Simulation summary

At the LAK on r2SCAN geometries level, an O atom (bonded to 2 In and 1 Ga; 3.82 Å from the defect) at an O vacancy (charge 0; the missing O was bonded to 1 Ga and 2 Zn; nearest metals Ga at 1.5 Å, Zn at 1.5 Å, Zn at 2.2 Å, Ga at 3.2 Å and Ga at 3.6 Å) in amorphous form of InGaZnO4 (remark: such values missed their lab check; a learned potential made the glass) shows a nuclear quadrupole coupling constant C_Q of ¹⁷O of -4.48 MHz.
At the HSE06 on r2SCAN geometries level, an O atom (bonded to 2 In and 1 Ga; 2.94 Å from the defect) at an O vacancy holding two H (charge 0; as two H on metals; the missing O was bonded to 4 In; nearest metals In at 1.9 Å, In at 2.4 Å, In at 2.6 Å, In at 3.5 Å and In at 3.6 Å) in amorphous In-Ga-Zn oxide (In:Ga:Zn = 2:1:1) (remark: such values missed their lab check; a learned potential made the glass; includes a lasting rearrangement of the glass) shows a nuclear quadrupole coupling constant C_Q of ¹⁷O of 6.06 MHz.